Computed values

We ran G0W0@r2SCAN (with r2SCAN's spin-orbit coupling added) on ordered Ge0.75Si0.25O2 [Cmmm, no. 65] and found that its computed lowest direct G₀W₀ quasiparticle gap including SOC is 5.38 eV and its computed G₀W₀+SOC gap difference Eg(direct) − Eg(fundamental) is 0.00 eV.

When MgZn2O3 [P6_3mc, no. 186] is calculated with G0W0@r2SCAN (with r2SCAN's spin-orbit coupling added), the computed lowest direct G₀W₀ quasiparticle gap including SOC is 3.71 eV and the computed G₀W₀+SOC gap difference Eg(direct) − Eg(fundamental) is 0.00 eV.

When rhombohedral BaTiO3 is calculated with G0W0@r2SCAN (with r2SCAN's spin-orbit coupling added), the computed lowest direct G₀W₀ quasiparticle gap including SOC is 4.81 eV and the computed G₀W₀+SOC gap difference Eg(direct) − Eg(fundamental) is 0.37 eV.

We ran G0W0@r2SCAN (with r2SCAN's spin-orbit coupling added) on InGa2N3 [Cc, no. 9] and found that its computed lowest direct G₀W₀ quasiparticle gap including SOC is 1.99 eV and its computed G₀W₀+SOC gap difference Eg(direct) − Eg(fundamental) is 0.00 eV.

When BeSiP2 [C222, no. 21] is calculated with G0W0@r2SCAN, the computed lowest direct G₀W₀ quasiparticle gap including SOC is 2.12 eV and the computed G₀W₀+SOC gap difference Eg(direct) − Eg(fundamental) is 0.04 eV.

When Ca2Mg2(CN2)N2 [Pnma, no. 62] is calculated with G0W0@r2SCAN, the computed lowest direct G₀W₀ quasiparticle gap including SOC is 2.71 eV and the computed G₀W₀+SOC gap difference Eg(direct) − Eg(fundamental) is 0.06 eV.

When CaV2O6 [I4mm, no. 107] is calculated with G0W0@r2SCAN, the computed lowest direct G₀W₀ quasiparticle gap including SOC is 1.27 eV and the computed G₀W₀+SOC gap difference Eg(direct) − Eg(fundamental) is 0.00 eV.

We ran G0W0@r2SCAN (with r2SCAN's spin-orbit coupling added) on ordered Na2Sn0.5Ge0.5BrCl3 [Cm, no. 8] and found that its computed lowest direct G₀W₀ quasiparticle gap including SOC is 3.47 eV and its computed G₀W₀+SOC gap difference Eg(direct) − Eg(fundamental) is 0.00 eV.